Simulation summary

Compound & Symmetry & Theory & Result \\
\hline
monoclinic yttrium oxytungstate & - & DFT (r2SCAN) & mean Y Bader volume 12.0 Å3; mean W Bader volume 9.0 Å3; mean O Bader volume 13.2 Å3 \\
SrPd3As2 & C2/m & DFT (r2SCAN) & mean Sr Bader volume 17.7 Å3; mean Pd Bader volume 18.7 Å3; mean As Bader volume 19.7 Å3 \\
C$_{14}$H$_{10}$FN$_3$O & P$\bar{1}$ & r²SCAN+rVV10 & mean C Bader volume 10.0 Å3; mean H Bader volume 5.8 Å3; mean O Bader volume 17.5 Å3; mean N Bader volume 13.0 Å3; mean F Bader volume 16.5 Å3 \\
Sc$_5$Ti$_3$N$_8$ & R$\bar{3}$m & DFT (r2SCAN) & mean Sc Bader volume 8.5 Å3; mean Ti Bader volume 7.9 Å3; mean N Bader volume 12.8 Å3 \\
TlCuHgBr$_4$ & P2$_1$/m & r²SCAN+rVV10 & mean Tl Bader volume 32.3 Å3; mean Cu Bader volume 12.7 Å3; mean Hg Bader volume 22.6 Å3; mean Br Bader volume 32.3 Å3 \\
Ba$_3$MnNpS$_6$ & R$\bar{3}$c & r²SCAN+rVV10 & mean Ba Bader volume 26.0 Å3; mean Mn Bader volume 11.3 Å3; mean Np Bader volume 20.5 Å3; mean S Bader volume 29.1 Å3 \\
ZnBeO$_2$ & I$\bar{4}$2d & DFT (r2SCAN) & mean Zn Bader volume 9.7 Å3; mean Be Bader volume 1.4 Å3; mean O Bader volume 12.4 Å3 \\
V$_2$CoRh & P4/mmm & DFT (r2SCAN) & mean V Bader volume 10.0 Å3; mean Co Bader volume 13.8 Å3; mean Rh Bader volume 16.8 Å3 \\
PbEu2SnTe4 & P4/mmm & r²SCAN+rVV10 & mean Pb Bader volume 27.8 Å3; mean Eu Bader volume 21.9 Å3; mean Sn Bader volume 27.0 Å3; mean Te Bader volume 43.5 Å3 \\
SrPtAl & P4/nmm & DFT (r2SCAN) & mean Sr Bader volume 21.3 Å3; mean Pt Bader volume 41.2 Å3; mean Al Bader volume 7.9 Å3 \\
Li2BaCl4 & I-42d & r²SCAN+rVV10 & mean Li Bader volume 3.7 Å3; mean Ba Bader volume 25.8 Å3; mean Cl Bader volume 35.1 Å3 \\
Mg$_2$CoO$_4$ & Fd$\bar{3}$m & r²SCAN+U & mean Mg Bader volume 4.5 Å3; mean Co Bader volume 8.7 Å3; mean O Bader volume 13.6 Å3 \\
FrTl$_3$Cl$_4$ & Cmmm & r²SCAN+rVV10 & mean Fr Bader volume 41.6 Å3; mean Tl Bader volume 33.5 Å3; mean Cl Bader volume 34.3 Å3 \\
InGaTe3 & Cc & r²SCAN+rVV10 & mean In Bader volume 24.4 Å3; mean Ga Bader volume 18.3 Å3; mean Te Bader volume 41.7 Å3 \\
C21H14F2OS & P21 & r²SCAN+rVV10 & mean C Bader volume 10.5 Å3; mean H Bader volume 6.2 Å3; mean O Bader volume 14.6 Å3; mean S Bader volume 26.7 Å3; mean F Bader volume 16.6 Å3 \\
ordered AgSn$_{0.5}$Ge$_{0.5}$Se$_2$ & Pmn2$_1$ & r²SCAN+rVV10 & mean Ag Bader volume 22.9 Å3; mean Sn Bader volume 26.4 Å3; mean Ge Bader volume 16.0 Å3; mean Se Bader volume 30.1 Å3 \\